| Formula | Method | Remark | Si-Cl distance (broken bond, in the product) [Å] | Si-Cl Mayer bond order (broken bond, in the product) | Cu-Si distance (new bond in the product) [Å] | Cu-Si Mayer bond order (new bond in the product) | Cu-Cl distance (new bond in the product) [Å] | Cu-Cl Mayer bond order (new bond in the product) |
|---|---|---|---|---|---|---|---|---|
| oxidative addition CuCl(g) + SiH2Cl2(g) → Cu(SiH2Cl)Cl2(g) | ωB97X-D3(BJ) | a species has a lower, rearranged form; a species is a high-lying triplet, not what would really form | 3.42 | 0.07 | 2.57 | 0.46 | 2.09 | 1.00 |